Computed values

compound & functional & In-C distance (centre to ligand) [Å] & In-Cl distance (centre to ligand) [Å] & intrinsic atomic orbital charge on the central In [e] & Bader charge on the central In [e] \\
\hline
gaseous In(iBu)Cl2 & PBE0-D3(BJ) & 2.149 & 2.332 & 0.95 & 1.43 \\